At the HSE06 level, CuAuLi₈ (I4₁/a, No. 88) (-1% biaxial strain in the (001) plane) shows a computed bandgap of 0.00 eV.
At the MACE-MPA-0 (machine-learned potential) level, Ir₃CuAl₄ (P2/m, No. 10) shows a bulk modulus B0 of 201 GPa.
According to LDA, TaNb₂Ru₈Co (Cm, No. 8) has a density of states within about 0.4 eV of the Fermi energy of 1.150 states/eV per atom.
According to HSE06, Co₂NiPt₂ (R3m, No. 160) has a heat of formation of -0.31 eV/atom.
According to HSE12, Hf₄GaSe₈ (F-43m, No. 216) (on the lattice of Hf4GaS8) has a density of states within about 0.4 eV of the Fermi energy of 0.269 states/eV per atom.
According to N12, PdNiCuSb (Pmmm, No. 47) (remark: without LO-TO splitting) has a highest-frequency Γ mode without LO–TO splitting of 217 cm^-1.
At the PET-OMAD-S (machine-learned potential) level, ordered BeGe₀.₅Si₀.₅As₂ (Fmm2, No. 42) shows a volume per atom of 19.2 A^3/atom.
According to LDA, Mn₂Pd₃Al (P4mm, No. 99) (spins ferromagnetic) has a total magnetic moment per atom of 1.29 Bohr magnetons per atom.